Calculated properties

Task: estimate the r2SCAN+rVV10 and r2SCAN result for MgGaAlTe2Se2 in P1.
Answer: largest shear thickness coupling k2 1.3 %, largest clamped film e31f 0.16 C/m² and largest harvesting figure 0.3 GPa

Task: estimate the PBEsol + spin-orbit coupling result for orthorhombic NbTe$_3$ in Cmcm.
Answer: plasma energy 2.9 eV, root mean square Fermi speed 0.42 ×10⁶ m/s, states of both spins at Fermi level 0.47 per eV per atom, electron phonon coupling lambda 0.44, transport electron phonon coupling 0.41 and phonon energy below which half of the transport coupling lies 12 meV

Q: What does r2SCAN+U and HSE06 give for grattarolaite (Fe$_3$O$_7$P)?
A: The static dielectric constant is 10.9.

Task: estimate the r2SCAN+rVV10 result for minyulite (KAl$_2$(PO$_4$)$_2$F·4H$_2$O).
Answer: switching barrier upper bound 567 meV/atom, polar well depth upper bound 147 meV/atom, ideal switching field upper bound 410 MV/cm and non-polar reference's energy above the crystal 147 meV/atom

Q: What does HSE06 + spin-orbit coupling give for p-type transport in triclinic Ge$_5$Si$_{11}$ in P1?
A: The Seebeck coefficient at 600 K (doping 1e+18 per cm³) is 578 μV/K, the Seebeck coefficient at 600 K (doping 1e+19 per cm³) is 383 μV/K, the Seebeck coefficient at 600 K (doping 1e+20 per cm³) is 202 μV/K and the Seebeck coefficient at 600 K (doping 1e+21 per cm³) is 56 μV/K.

Task: estimate the DFT (r2SCAN) result for DyBi2O4I in P4/mmm (at 600 K).
Answer: frequency below which heat is carried in 100 nm grains (50%) 72 cm-1 and frequency below which heat is carried in 100 nm grains (90%) 318 cm-1

Task: estimate the DFT (r2SCAN) result for RuOF3 in P212121 (at 600 K).
Answer: lattice thermal conductivity 2.1 W/(m K), isotopically pure lattice thermal conductivity 2.1 W/(m K), lattice thermal conductivity in 100 nm grains 1.8 W/(m K), lattice thermal diffusivity 0.65 mm²/s, isochoric heat capacity 3.18 MJ/(m³ K) and heat capacity weighted anharmonic linewidth percent of frequency 3.3

Task: estimate the HSE06 + spin-orbit coupling result for conduction electrons in tetragonal Ga$_2$Ba$_3$O$_6$ in I4/mmm.
Answer: Seebeck coefficient at 900 K (doping 1e+18 per cm³) -547 μV/K, Seebeck coefficient at 900 K (doping 1e+19 per cm³) -350 μV/K and Seebeck coefficient at 900 K (doping 1e+20 per cm³) -163 μV/K

Task: estimate the DFT (r2SCAN) result for tetragonal HfSiO$_4$ in I4$_1$/amd.
Answer: Frohlich coupling (hole) 4.1 and Frohlich coupling (electron) 4.7

Q: What does r2SCAN + spin-orbit coupling give for electrons in GeTeSe in Immm (remark: The undoped crystal's own electrons and holes change the coefficient by 10 μV/K or more up to 10²¹ per cm³ at 300 K, up to 10²¹ at 600 K and up to 10²¹ at 900 K, and the second set's often at heavier doping and lower temperature too. Those values, of which some even have their sign reversed, hang on the overlap, and on giving electrons and holes the same relaxation time. r2SCAN can close a real gap)?
A: The highest power factor over relaxation time (300 K) is 1.1 ×10¹⁰ W/(m K² s), the highest power factor over relaxation time (600 K) is 4.3 ×10¹⁰ W/(m K² s) and the highest power factor over relaxation time (900 K) is 8.0 ×10¹⁰ W/(m K² s).

Task: estimate the DFT (r2SCAN) result for rhombohedral BiAlO3 in R3c (remark: signs depend on the cell's orientation).
Answer: piezoelectric stress coefficient (e15) 4.34 C/m², piezoelectric stress coefficient (e22) 1.07 C/m², piezoelectric stress coefficient (e31) 2.57 C/m² and piezoelectric stress coefficient (e33) 4.57 C/m²

Task: estimate the DFT (r2SCAN) result for CaBiO3 in R3 (at 600 K).
Answer: lattice thermal conductivity (a) 2.0 W/(m K), lattice thermal conductivity (b) 2.0 W/(m K) and lattice thermal conductivity (c) 1.9 W/(m K)

Q: What does DFT (r2SCAN) give for triclinic Sr$_2$BaSi$_3$O$_9$ in P$\bar{1}$ (at 600 K)?
A: The lattice thermal conductivity within one 100 nm grain (a) is 0.94 W/(m K), the lattice thermal conductivity within one 100 nm grain (b) is 0.93 W/(m K) and the lattice thermal conductivity within one 100 nm grain (c) is 0.96 W/(m K).

Q: What does r2SCAN + spin-orbit coupling give for electrons in LiC5H3O2N4·2H2O in P1?
A: The highest power factor over relaxation time (300 K) is 6.8 ×10¹⁰ W/(m K² s), the highest power factor over relaxation time (600 K) is 12 ×10¹⁰ W/(m K² s) and the highest power factor over relaxation time (900 K) is 13 ×10¹⁰ W/(m K² s).

Q: What does r2SCAN+U give for tetragonal SnFeSbO$_6$ in P4$_2$nm (at 300 K)?
A: The median free path (heat carriers) is 86 nm, the median speed (heat carriers) is 3.7 km/s and the median lifetime (heat carriers) is 18 ps.

Q: What does DFT (r2SCAN) give for Ca2AlNbO6 in P21/c (remark: without LO-TO splitting)?
A: The highest zone-center phonon frequency is 831 cm⁻¹.